Simulation summary

Calculations on the (100) surface of CuMnVO4 (Cmcm) with r2SCAN+U yield a surface energy σ of 0.7 J m-2.